First-principles data

Al₂FeMg (Cmcm, no. 63), double counting: fixed, bands: pbesol, kelvin: 600 / PBEsol+DMFT at 600 K with a fixed double counting / magnetic ions' share of the states at the poorer edge of the gap by DMFT, taken as 0 if there is no gap or a wide band sets it 0.00 %
Ti₂BiO₆ (P3̄1m, no. 162) / r2SCAN+rVV10 / calculated least direct gap 1.63 eV
Ga₄Cr₈CN₃ (P6₃/mmc, no. 194) / DFT-r2SCAN / formation energy -0.38 eV/atom
IrCo₃Zn₂S₈ (R3̄m, no. 166), (101̄1) facet, spin-restricted / DFT-r2SCAN (remark: may be polar) / surface energy 1.20 J/m2
TaHfPd₂Se₆ (P3̄m1, no. 164) / r2SCAN+rVV10 / net magnetic moment 0.00 μB/atom
Ni₄MoP (C2/m, no. 12) / DFT-r2SCAN (remark: the magnetic order is undecided) / largest atomic moment 0.61 μB / magnetisation 0.16 T / size of the spin polarisation at Fermi level 13 % / lead of parallel spins over the best other order 3 meV per magnetic atom
BeB₂CN₄ (I4̄2m, no. 121) / DFT-r2SCAN / net magnetic moment 0.00 μB/atom
Ag2CdSnTe4 (P-42m) / DFT-r2SCAN / density 5.85 g/cm³ / energy above competing phases 8 meV/atom / cohesive energy 2.65 eV/atom / states at Fermi level 0.06 per eV per atom
pyrochlore Nb₂Y₂O₇, double counting: following, bands: r2scan, kelvin: 600 / r2SCAN+DMFT at 600 K / magnetic ions' share of the states at the poorer edge of the gap by DMFT, taken as 0 if there is no gap or a wide band sets it 0.00 %
NdCaLiF₆ (P3, no. 143), (101̄0) facet, same orientation, cut at a different position / DFT-r2SCAN (remark: perhaps lowered by a distortion) / surface energy 0.98 J/m2
ZrScMgN₃ (Imm2, no. 44) / DFT-r2SCAN / bulk modulus 203 GPa
Bi₃Cu (P3̄, no. 147) / r2SCAN+rVV10 / volume 29.3 Å³/atom
ZnAg₅Cs₅As₄ (P2/m, no. 10) / r2SCAN+rVV10 / formation energy -0.39 eV/atom
CrTa2S2 (I4/mmm), double counting: fixed, bands: pbesol, kelvin: 600 / PBEsol+DMFT at 600 K with a fixed double counting / magnetic ions' share of the states at the poorer edge of the gap by DMFT, taken as 0 if there is no gap or a wide band sets it 0.00 %
spinel nickel orthogermanate, (100) facet / r2SCAN+U / surface energy 1.66 J/m2
Y₂CaO₄ (I4̄2d, no. 122) / the RPA on formation and cohesion (on r2SCAN's orbitals) / formation energy by the RPA -3.62 eV per atom / cohesive energy by the RPA 6.46 eV per atom